- gaseous TaEtCl, name: chloro(ethyl)tantalum: binary-encounter-Bethe (BEB) theory on Hartree-Fock orbitals with an ωB97M-V threshold (remark: not checked against measurements; Hartree-Fock's electronic state may differ from DFT's; a ground state's spin is unsure) total electron-impact ionization cross section at 8 eV 0.115 Å², total electron-impact ionization cross section at 10 eV 0.698 Å², total electron-impact ionization cross section at 12 eV 1.51 Å², total electron-impact ionization cross section at 15 eV 3.21 Å², total electron-impact ionization cross section at 20 eV 6.42 Å², total electron-impact ionization cross section at 30 eV 10.5 Å²
- homogeneous gas-phase protolytic reaction between Al(CH3)2Cl and HCl producing Al(CH3)Cl2 and CH4: ωB97M-V//ωB97X-D3(BJ) reaction enthalpy at 298 K -155.9 kJ/mol, Gibbs energy of reaction at 100 °C and 1 bar -151.1 kJ/mol, Gibbs energy of reaction at 200 °C and 1 bar -149.9 kJ/mol, Gibbs energy of reaction at 300 °C and 1 bar -148.6 kJ/mol, Gibbs energy of reaction at 400 °C and 1 bar -147.1 kJ/mol
- HfCl4⁺ + NH3 + 2e⁻ channel in electron ionization of gas-phase HfCl4(NH3): PBE0-D3(BJ)//ωB97X-D3(BJ) (remark: not checked against measurements) thermochemical threshold energy at 0 K 12.18 eV
- ligand dissociation over Si-terminated CoSi2(111) (*Co(CH3CH(CH3)NCHCNCH(CH3)CH3) → *Co + *CH3CH(CH3)NCHCNCH(CH3)CH3): rev-vdW-DF2 (remark: this method puts whole depositions too far uphill) reaction energy (each species adsorbed separately) 0.25 eV